Computed values

crystal & symmetry & observed & functional & shear modulus [GPa] & Young's modulus [GPa] & Poisson's ratio & calculated density [g/cc] & modulus of hydrostatic compression [GPa] & universal anisotropy \\
\hline
CoK3O2 & Pnma, #62 & - & r2SCAN & 10.3 & 27.7 & 0.34 & 2.70 & 29.1 & 0.18 \\
YAgGe & P-62m & - & r2SCAN & 56.8 & 141 & 0.24 & 7.22 & 90.8 & 0.08 \\
Al5RhSc6 & Cmmm, #65 & - & r2SCAN & 43.3 & 112 & 0.29 & 3.74 & 89.9 & 3.8 \\
KNO2 & P21/c & KNO2 (monoclinic, Cm): density 1.915 g/cm³ & r2SCAN & 5.9 & 15.5 & 0.32 & 2.01 & 11.1 & 4.8 \\
Mo2Pt9Zn & P4/mmm, #123 & - & r2SCAN & 98.2 & 261 & 0.33 & 18.4 & 258 & 0.31 \\
Ba2FeInO5 & Cmc21, #36 & - & r2SCAN+U & 33.8 & 89.2 & 0.32 & 6.08 & 80.1 & 1.8 \\
CoNi3 & Pmm2, #25 & - & r2SCAN & 86.0 & 229 & 0.33 & 9.23 & 223 & 0.50 \\
Ba2MgSr8 & C2/m, #12 & - & r2SCAN & 6.6 & 16.7 & 0.27 & 2.78 & 11.9 & 2.6 \\
AlCCr3 & Pm-3m, #221 & - & r2SCAN & 138 & 321 & 0.17 & 5.28 & 160 & 0.12 \\
Au3CuMg4 & R-3m, #166 & - & r2SCAN & 32.0 & 85.5 & 0.34 & 9.20 & 88.0 & 3.8 \\
Ag3InSr2 & Cm, #8 & - & r2SCAN & 13.6 & 37.0 & 0.36 & 6.39 & 42.7 & 0.98 \\
NbReSi & Ima2, #46 & - & r2SCAN & 114 & 299 & 0.31 & 11.4 & 256 & 0.92 \\
L10 PtZn & P4/mmm & - & r2SCAN & 71.9 & 192 & 0.34 & 15.3 & 198 & 0.70 \\
Ag25Bi3O18 & P-3 & - & r2SCAN & 12.8 & 36.6 & 0.43 & 8.21 & 84.0 & 0.63 \\
Co2La4Mg5 & P2/m, #10 & - & r2SCAN & 12.0 & 32.5 & 0.35 & 4.45 & 36.5 & 0.48 \\
C4H8AgNO4S2 & P21/c, #14 & - & r2SCAN+rVV10 & 7.0 & 18.8 & 0.34 & 2.53 & 18.2 & 1.3 \\